first transition state in the aqueous cleavage of the Si-Ge bond of Si(GeH3)(OH)2-GeH3 (a cluster model of SiGe) by water (helped by ethylenediamine), 3 further explicit waters, etchant at 1 mol/L, associative path; at this point: Si-O forms and H transfer; B3LYP-D4/C-PCM; distance between the central Si and the leaving Ge: 2.413 Å; magnitude of the imaginary vibrational frequency: 355 1/cm; Si···O distance for the bond being formed: 1.916 Å; angle between the incoming and leaving groups at the reaction center: 89 °
intermediate IM2 in the Si-Ge bond-breaking reaction of HF2⁻(aq) with the SiGe model cluster Si(GeH3)2(OH)-GeH3, 3 further explicit waters, etchant at 1 mol/L, associative path; at this point: with the bond broken and a new group on the center; B3LYP-D4/C-PCM (remark: a structure keeps a stray imaginary mode); distance between the central Si and the leaving Ge: 4.295 Å; Si–F distance to the incoming group: 1.649 Å; angle subtended at the central atom by the added group and the leaving group: 179 °
second intermediate in the aqueous cleavage of the Si-Ge bond of SiH2(GeH3)-GeH3 (a cluster model of SiGe) by water, 3 further explicit waters, in pure water, associative path; at this point: with the bond broken and a new group on the center; B3LYP-D4/C-PCM; distance between the central Si and the leaving Ge: 4.123 Å; Si–O distance to the incoming group: 1.678 Å; angle subtended at the central atom by the added group and the leaving group: 48 °
the third transition state in the aqueous cleavage of the Si-Ge bond of SiH2(OH)-GeH3 (a cluster model of SiGe) by HF, 3 further explicit waters, etchant at 1 mol/L, associative path; at this point: 2 H transfers; B3LYP-D4/C-PCM; distance between the central Si and the leaving Ge: 4.145 Å; magnitude of the imaginary vibrational frequency: 1042 1/cm
first transition state in the aqueous oxidation of the Si-Ge bond of SiH(GeH3)(OH)-GeH3 (a cluster model of SiGe) by HO2⁻, 3 further explicit waters, etchant at 1 mol/L, multistep oxidation; at this point: Si-O forms; B3LYP-D4/C-PCM; distance between the central Si and the leaving Ge: 2.396 Å; magnitude of the imaginary vibrational frequency: 106 1/cm; Si···O distance for the bond being formed: 2.396 Å; angle between the incoming and leaving groups at the reaction center: 80 °